We ran rVV10 on WMoIrPt (#25) and found that its formation energy per atom is -0.3 eV per atom.
We ran PET-OMat-S (machine-learned potential) on HfNiGe (#216) and found that its formation energy per atom is -0.7 eV per atom.